vdW-DF3-opt1 gives PtIrNb6 (Pm-3) (remark: doubtful: it includes the strain energy of another functional's geometry) a formation energy of -0.42 eV atom⁻¹. DFT-LDA gives AlBaSb2O8 (P-3m1) a formation energy of -1.98 eV atom⁻¹.